Calculated properties

## (001) monoclinic Ag2HgSiTe3S surface in Cm, No. 8
r2SCAN+rVV10 results
remark: may be polar
surface energy γ: 0.6 J m⁻²

## tetragonal AgMg2AlSe4 in I-42m, No. 121
an optimally tuned hybrid (PBE-based) results
optimally tuned αSR: 39.5 %
⟨r²⟩ − ⟨r⟩² of the Wannier function used for tuning: 2.42 Å²

## tetragonal HfTa2N in P4/nmm, No. 129
PBEsol results
mean atomic volume: 15 Å3/atom

## Zr3RuSi3 in Pnma
r2SCAN results
mean atomic volume: 17 Å3/atom

## Ti2Ge in I4/mcm, (111) surface
r2SCAN results
vacuum work function: 4.0 eV

## Ag4TeSe5 in P-1
HSE06 results
calculated lowest direct bandgap: 0.88 eV
calculated Eg^SOC: 0.53 eV

## rhombohedral CuAlP2S6 in R3, No. 146
HSE06+D3 results
net magnetic moment μ: 0.0 μ_B/atom

## hexagonal Y3In in P6_3/mmc, No. 194
r2SCAN, for its lowest face results
γs: 0.99 J m⁻²
workfunction ϕ: 3.30 eV

## (001) tetragonal SrGa2Al2 surface in I4/mmm, No. 139
r2SCAN results
vacuum work function: 2.9 eV

## tetragonal MgCdZn2Te4 in I-42m, No. 121
r2SCAN+rVV10 results
crystal density: 5.22 g/cc
decomposition energy (negative if stable): 17 meV atom⁻¹
cohesive energy of the solid: 2.70 eV/atom

## (110) orthorhombic TaW surface in Cmmm, No. 65
r2SCAN+rVV10 results
vacuum work function: 4.5 eV

## tetragonal BiAsO4 in I4_1/amd, No. 141
HSE06 results
calculated band gap: 4.9 eV

## orthorhombic Co(H2PO2)Cl·H2O in Pbca, No. 61
r2SCAN results
formation enthalpy: -1.1 eV/atom

## monoclinic Si6O11(C4H10N2)(OH)2 in C2/c, No. 15
HSE06 results
calculated lowest direct bandgap: 5.40 eV
crystal density: 1.76 g/cc
decomposition energy (negative if stable): 48 meV atom⁻¹

## monoclinic Cu2Al2Te3S in C2, No. 5
r2SCAN+rVV10 results
crystal density: 5.04 g/cc
decomposition energy (negative if stable): 33 meV atom⁻¹
cohesive energy of the solid: 3.79 eV/atom

## C15 PuPt2
r2SCAN results
crystal density: 18.43 g/cc
decomposition energy (negative if stable): -56 meV atom⁻¹
cohesive energy of the solid: 5.89 eV/atom
DOS at the Fermi level: 0.90 per eV per atom

## (114) tetragonal Nb5Ge3 surface
r2SCAN results
surface energy γ: 2.2 J m⁻²

## monoclinic CuGaSeS in Cc, No. 9
the study of doping limits (r2SCAN, against HSE06's band edges) results
n-type doping limit below the CBM: 0.56 eV
E_pin(p-type) − E_VBM: -0.29 eV
lesser of the p-type doping limit above EV and the n-type doping limit below EC: -0.29 eV

## orthorhombic Fe5B2 in Cmmm, No. 65, N in an interstitial position (N_i)
r2SCAN results
binding energy Eb of one inserted N atom: -0.39 eV
partial atomic volume of a single added N atom: 8.7 Å^3
change in total magnetization of the cell upon insertion of one N atom: 0.92 Bohr magnetons

## tetragonal Mn12Ge5 in I4/m, No. 87
r2SCAN results
mean atomic volume: 14 Å3/atom

## LiAg3Cu4Al8Te16 in I-4, (112) surface
r2SCAN results
surface energy γ: 0.4 J m⁻²

## monoclinic InP3O9 in Cc, No. 9
HSE06 results
formation enthalpy: -2.2 eV/atom

## hexagonal ZrNbNi6 in P-6m2, No. 187
PBEsol results
net magnetic moment μ: 0.0 μ_B/atom

## orthorhombic Cs2Cu2SnTe4 in Ibam, No. 72, no spin
r2SCAN+rVV10 results
formation enthalpy: -0.6 eV/atom